Within r2SCAN+U, CdRe8Ce8Ca7H48 (space group F-43m, no. 216) is found to have a volume of 11.0 Å³/atom.